Calculated properties

Task: estimate the SG4 result for Cd$_2$GaLiS$_4$ (I$\bar{4}$2m, No. 121) (at the lattice parameters of LiZn$_2$GaS$_4$).
Answer: mean electronic relative permittivity 5.628, long-wavelength refractive index (mean over directions) 2.372 and birefringence (extraordinary less ordinary index) 0.036

Task: estimate the PET-MAD-S 1.6+D3(BJ) (machine-learned potential) result for CsF$_6$GaSn (P1, No. 1) (-1.2% [001] uniaxial strain) (remark: doubtful: this method may have relaxed the cell to another structure than the given one).
Answer: lowest optical phonon at the zone centre (negative if imaginary) 36.31 cm⁻¹

Task: estimate the r²SCAN result for LaSc (P$\bar{3}$m1, No. 164).
Answer: resistivity times mean free path, ρλ (in the basal plane) 12.79 10⁻¹⁶ Ω m² and resistivity times mean free path, ρλ (along c) 17.76 10⁻¹⁶ Ω m²

Q: What does MS-PBEl give for GaOs (Pm$\bar{3}$m, No. 221) (at the lattice parameters of FeGa)?
A: The density of states within about 0.2 eV of the Fermi level is 0.611 states/eV per atom and the mean Fermi velocity is 7.202 10⁵ m/s.

Task: estimate the TM result for B$_3$CTi$_2$Zr$_4$ (C2, No. 5).
Answer: density of states within about 0.2 eV of the Fermi level 0.544 states/eV per atom

Task: estimate the r²SCAN result for ordered Mg$_{0.4}$Zn$_{0.6}$O (R3m, No. 160).
Answer: mean electron mass 0.28 electron masses

Q: What does DFT-LDA give for NbS$_4$Sc (P2/c, No. 13)?
A: The energy of formation is -1.31 eV per atom.

Q: What does SevenNet-l3i5 (machine-learned potential) give for Sc2PtO2 (I4/mmm)?
A: The elastic constant C44 is 20.53 GPa, the Poisson's ratio (Hill average) is 0.366, the longitudinal speed of sound in a polycrystal is 4.571 km/s, the transverse speed of sound in a polycrystal is 2.101 km/s and the elastic Debye temperature is 289.3 K.

Q: What does HSE give for Li$_2$SbTl (Fm$\bar{3}$m, No. 225)?
A: The calculated band gap is 0.36 eV.

Task: estimate the HSE result for Nb$_2$O$_7$Sr$_2$ (C2/m, No. 12).
Answer: calculated band gap 5.68 eV
Measurements on Nb2O7Sr2 (layered perovskite, Cmc21) find a band gap of 4.0 eV.

Q: What does evGW@r²SCAN give for Ba$_2$Cl$_2$HgO$_2$ (C2/m, No. 12) (at the lattice parameters of Sr$_2$HgO$_2$Cl$_2$)?
A: The calculated band gap is 6.43 eV.

Q: What does PET-OMat-S (machine-learned potential) give for AsGa$_3$P$_2$ (I$\bar{4}$m2, No. 119) (biaxially strained by -3% in the (001) plane)?
A: The volume is 21.0 Å³ per atom.

Q: What does LAK give for ScAgCuZn (F-43m)?
A: The density of states within about 0.2 eV of the Fermi level is 0.586 states/eV per atom and the mean Fermi velocity is 5.329 10⁵ m/s.

Q: What does r²SCAN give for SrIrZn2 (R3m) (-4.5% biaxial strain in the (0001) plane, other dimensions held)?
A: The density of states within about 0.2 eV of the Fermi level is 0.382 states/eV per atom, the mean Fermi velocity is 4.351 10⁵ m/s, the energy relative to the unstrained cell is 69.63 meV/atom and the mean in-plane stress, positive in tension is -11.89 GPa.

Q: What does TM give for Cs3TlF4 (R3m) (-1% biaxial strain in the (0001) plane)?
A: The energy relative to the unstrained cell is 0.736 meV/atom and the mean in-plane stress, positive in tension is -0.322 GPa.

Task: estimate the GGA-PBEsol result for BMgN$_3$Sr$_2$ (P4/mmm, No. 123).
Answer: elastic constant C13 63.41 GPa, elastic constant C33 89.37 GPa, elastic constant C44 10.86 GPa, Poisson's ratio (Hill average) 0.360, longitudinal speed of sound in a polycrystal 5.399 km/s and transverse speed of sound in a polycrystal 2.526 km/s